Calculated properties

At the r2SCAN level, Al2BiSb2 in Pmn21, #31 shows a volume of 31 Å³/atom.
At the rev-vdW-DF2 level, Zr2As3Se7 in P21/m, #11 (nonmagnetic calculation) shows a volume of 25 Å³/atom.
According to r2SCAN+U, the (013) surface of Lu7BiMo4O24 in P2 has a surface energy of 0.9 J/m2.
At the a symmetry test for piezoelectricity level, Mg6Hf2N6ClF in Fm-3m, #225 shows a largest coupling of a longitudinal thickness vibration of 0.0 %, a largest longitudinal piezoelectric strain coefficient of 0.0 pC/N, a size of the longitudinal piezoelectric coefficient d along c of 0.0 pC/N, a largest longitudinal piezoelectric stress coefficient of 0.00 C/m², a largest transverse coefficient e31,f of a clamped film of 0.00 C/m² and a largest longitudinal piezoelectric voltage coefficient of 0.0 mV m/N.
At the HSE06 level, CrTiNbO6 in P-421m, #113 shows a calculated least direct gap of 3.44 eV.
As measured, HgCN2 (phase not stated) has a formation enthalpy of 276 kJ/mol (298 K). At the r2SCAN+D4 level, HgCN2 in P21/c shows a formation energy of 0.4 eV/atom.
At the r2SCAN level, TlCuHfS3 in Pnma, #62 shows a volume of 22 Å³/atom.
At the r2SCAN+rVV10 level, PdSeS in P212121, #19 shows a density of 5.86 g/cm³, an energy above competing phases of 14 meV/atom and a cohesive energy of 3.73 eV/atom.
At the r2SCAN level, MgHfH4 in P63mc shows a density of 6.70 g/cm³, an energy above competing phases of 17 meV/atom, a cohesive energy of 3.33 eV/atom and a states at Fermi level of 0.11 per eV per atom.
According to r2SCAN, ZrV in Pm-3m, #221 has a density of 6.04 g/cm³, an energy above competing phases of -94 meV/atom, a cohesive energy of 5.28 eV/atom and a states at Fermi level of 0.48 per eV per atom.
At the r2SCAN level, ordered Zr0.2Ti0.8C in C2/m, #12 shows a density of 5.29 g/cm³, an energy above competing phases of 50 meV/atom, a cohesive energy of 7.18 eV/atom and a states at Fermi level of 0.13 per eV per atom.
At the r2SCAN level, Mg2NiBeGe2 in P-4m2, #115 (spin-orbit: if heavy) shows a resistivity at 300 K of a square wire 8 nm wide in r2SCAN, with any correction for spin-orbit coupling of 25.0 μΩ cm.
According to r2SCAN, Al4Ge2SiBS4 in P3m1, #156 has a density of 2.87 g/cm³, an energy above competing phases of 110 meV/atom and a states at Fermi level of 0.07 per eV per atom.
Measurements on B2O3 (amorphous) find a thermal conductivity of 0.58 W/(m K) (300 K). According to Boltzmann equation in PET-MAD, on a structure that the potential relaxed and DFT didn't, B2O3 in Pbcn (temperature: 300) has a mean lattice thermal conductivity at 300 K by the Boltzmann equation in a learned potential of 78.69 W/(m K), a lattice thermal conductivity in its best direction at 300 K by the Boltzmann equation in a learned potential of 88.48 W/(m K), a lattice thermal conductivity in its worst direction at 300 K by the Boltzmann equation in a learned potential of 67.07 W/(m K), a ratio of the best direction's lattice thermal conductivity to the worst's at 300 K by the Boltzmann equation in a learned potential of 1.32, a mean lattice thermal conductivity with one isotope of each element at 300 K by the Boltzmann equation in a learned potential of 80.52 W/(m K) and a mean width of the phonons, as a share of their frequency, at 300 K by the Boltzmann equation in a learned potential of 0.39 %.
According to r2SCAN, Ag2CuTaTe4 in P-42m (carriers: holes, per-atom: 0.1) has a superconducting temperature with 0.1 holes per atom in r2SCAN of 0.1 K, a superconducting temperature by anisotropic theory with 0.1 holes per atom in r2SCAN of 0.1 K, an electron-phonon coupling λ with 0.1 holes per atom in r2SCAN of 0.35 and a logarithmic mean energy of the phonons that couple with 0.1 holes per atom in r2SCAN of 7.3 meV.
According to r2SCAN+rVV10, CuN3(1 1 0) surface in I41/amd, #141 has a surface energy of 0.2 J/m2.